First-principles data

| crystal | space group | method | remark | enthalpy of formation [eV per atom] |
|---|---|---|---|---|
| Mn3Co3GaSi | P4mm | optB86b-vdW | - | -0.17 |
| InGaAlP3 | #44 | PW91 | doubtful: it includes the strain energy of another functional's geometry | -0.43 |